formula & symmetry & system & theory & remark & result \\
\hline
Ru2Al3 & Fmmm & - & SCAN & - & density of states within about 0.4 eV of the Fermi level 0.296 states/eV per atom \\
C1 In1 Ti1 V1 & P63mc & neutral Vac_C center, 32-atom simulation cell & r²SCAN & doubtful: the cells may be in different spin or electronic states, so their differences needn't come from the stated change & density of states within about 0.4 eV of the Fermi level 0.526 states/eV per atom; net spin moment of the cell 5.713 μB \\